According to r2SCAN+rVV10, CaLa2Sb2 in P4/mbm has a formation energy of -1.27 eV/atom.

At the r2SCAN+rVV10, with independent particles level, Th3C2O in Immm (gap: HSE06) shows a thickness for an optical density of 3 at 193 nm of 83 nm, a film's refractive index n at 193 nm of 2.05 and a film's extinction coefficient k at 193 nm of 1.27.

At the DFT-r2SCAN level, HfPtSi in Pnma shows a formation energy of -1.17 eV/atom.

According to r2SCAN+rVV10, the Ag3Pb2Cl7 (100) surface in Cmc21 has a surface energy of 0.30 J/m2.